Calculated properties

Compound; Symmetry; Functional; Result
CaCoPt2Si2; Cmmm; r2SCAN; "states at Fermi level with spin-orbit coupling 0.37 per eV per atom; cohesive energy with spin-orbit coupling 5.20 eV/atom"
Pd10Au11Sn3; P4mm; r2SCAN; states at Fermi level with spin-orbit coupling 0.22 per eV per atom
Ta6VW; Cmmm; r2SCAN; "states at Fermi level with spin-orbit coupling 1.02 per eV per atom; cohesive energy with spin-orbit coupling 7.17 eV/atom"
monoclinic Pt3Si; -; r2SCAN; "states at Fermi level with spin-orbit coupling 0.14 per eV per atom; cohesive energy with spin-orbit coupling 5.52 eV/atom"
Ag3Hf3S8; R-3m; r2SCAN; states at Fermi level with spin-orbit coupling 0.39 per eV per atom
Fr3PoF8; I-42m; r2SCAN; states at Fermi level with spin-orbit coupling 0.05 per eV per atom
TaCoRuCu; Pmmm; r2SCAN; "states at Fermi level with spin-orbit coupling 0.41 per eV per atom; cohesive energy with spin-orbit coupling 5.66 eV/atom"
HfFe4Al8; I4/mmm; r2SCAN; "states at Fermi level with spin-orbit coupling 0.42 per eV per atom; cohesive energy with spin-orbit coupling 4.44 eV/atom"
SrAu4Al4; I4/m; r2SCAN; states at Fermi level with spin-orbit coupling 0.20 per eV per atom
TaMoCN; Imm2; r2SCAN; states at Fermi level with spin-orbit coupling 0.02 per eV per atom
Ir2InGa2; I4/mmm; r2SCAN; states at Fermi level with spin-orbit coupling 0.22 per eV per atom
Ni12IrCu3; P4/mmm; r2SCAN; "states at Fermi level with spin-orbit coupling 0.82 per eV per atom; cohesive energy with spin-orbit coupling 4.52 eV/atom"
Y2CuSn6; Cmmm; r2SCAN; states at Fermi level with spin-orbit coupling 0.28 per eV per atom
Hf6TaSn; Pm-3; r2SCAN; states at Fermi level with spin-orbit coupling 1.20 per eV per atom
CaCu5-type YbCu5; -; r2SCAN; states at Fermi level with spin-orbit coupling 1.14 per eV per atom
Mg2AuGe; Pmmn; r2SCAN; states at Fermi level with spin-orbit coupling 0.25 per eV per atom
Mg4PtCu2; R-3m; r2SCAN; "states at Fermi level with spin-orbit coupling 0.35 per eV per atom; cohesive energy with spin-orbit coupling 3.12 eV/atom"
HfCoRh2; P4/mmm; r2SCAN; "states at Fermi level with spin-orbit coupling 0.49 per eV per atom; cohesive energy with spin-orbit coupling 5.91 eV/atom"
ordered Ta0.5Nb0.5O2; P2/c; r2SCAN; "states at Fermi level with spin-orbit coupling 0.12 per eV per atom; cohesive energy with spin-orbit coupling 7.01 eV/atom"
ScPd3Au4; Immm; r2SCAN; states at Fermi level with spin-orbit coupling 0.42 per eV per atom
Ta2FeSi2; C2/m; r2SCAN; "states at Fermi level with spin-orbit coupling 0.42 per eV per atom; cohesive energy with spin-orbit coupling 6.28 eV/atom"
Ba8Pt2AuIn; P2/m; r2SCAN; states at Fermi level with spin-orbit coupling 0.79 per eV per atom
TiTa2Ru; I4/mmm; r2SCAN; "states at Fermi level with spin-orbit coupling 0.63 per eV per atom; cohesive energy with spin-orbit coupling 6.82 eV/atom"
MgPtZn2; Pmmn; r2SCAN; "states at Fermi level with spin-orbit coupling 0.28 per eV per atom; cohesive energy with spin-orbit coupling 2.96 eV/atom"